Crystal & Case & Method & Remark & Result \\
\hline
interstitial H in amorphous InGaZnO4 of low density (5.24 g/cm³) & mean over samples & DD-PBE0 + transition-state theory with r²SCAN prefactors & a learned potential made the glass; the activation energy is too high, to judge by measurements & E_a of defect diffusion in charge state +1, 100–400 °C 1.25 eV \\
H interstitial in amorphous In-Ga-Zn-O (In:Ga:Zn = 2:1:3) & sample #1, 162 atoms & DD-PBE0 + transition-state theory with r²SCAN prefactors & a learned potential made the glass; the activation energy is too high, to judge by measurements & E_a of defect diffusion in charge state +1, 100–400 °C 1.38 eV; Arrhenius pre-exponential of the diffusivity as log10(D_0 in cm²/s), q = +1, T = 100–400 °C -1.5 \\
H interstitial in amorphous In-Ga-Zn-O (In:Ga:Zn = 1:2:1) & mean over samples & HSE06 (relaxed in HSE06) + transition-state theory with r²SCAN prefactors & a learned potential made the glass; the activation energy is too high, to judge by measurements & E_a of defect diffusion in charge state +1, 100–400 °C 1.31 eV \\
oxygen vacancy in amorphous gallium–zinc oxide (Ga:Zn atomic ratio 2:1) & mean over samples & HISS + transition-state theory with r²SCAN prefactors & a learned potential made the glass; not checked against measurements & E_a of defect diffusion in charge state +2, 100–400 °C 1.84 eV \\
interstitial H in amorphous In-Ga oxide (In:Ga = 2:1) & 180-atom sample no. 3 & HSE06 (relaxed in HSE06) + transition-state theory with r²SCAN prefactors & a learned potential made the glass; the activation energy is too high, to judge by measurements & E_a of defect diffusion in charge state +1, 100–400 °C 1.45 eV; Arrhenius pre-exponential of the diffusivity as log10(D_0 in cm²/s), q = +1, T = 100–400 °C -0.9 \\
H interstitial in amorphous In-Ga-O (In:Ga = 1:1) & sample #1, 180 atoms & HISS + transition-state theory with r²SCAN prefactors & a learned potential made the glass; the activation energy is too high, to judge by measurements; the highest saddle's energy is only estimated & E_a of defect diffusion in charge state +1, 100–400 °C 1.68 eV; Arrhenius pre-exponential of the diffusivity as log10(D_0 in cm²/s), q = +1, T = 100–400 °C -0.7 \\
H interstitial in amorphous In-Ga-Zn-O (In:Ga:Zn = 10:1:1) & sample #5, 177 atoms & r²SCAN + transition-state theory & a learned potential made the glass; the activation energy is too high, to judge by measurements & E_a of defect diffusion in charge state +1, 100–400 °C 1.21 eV; Arrhenius pre-exponential of the diffusivity as log10(D_0 in cm²/s), q = +1, T = 100–400 °C -1.3 \\
an O vacancy in amorphous In-Ga-Zn oxide (In:Ga:Zn = 3:2:1) & 174-atom sample no. 3 & HSE06 (relaxed in HSE06) + transition-state theory with r²SCAN prefactors & a learned potential made the glass; not checked against measurements; corrected for the glass's own relaxation & E_a of defect diffusion in charge state +2, 100–400 °C 1.13 eV; Arrhenius pre-exponential of the diffusivity as log10(D_0 in cm²/s), q = +2, T = 100–400 °C -2.2 \\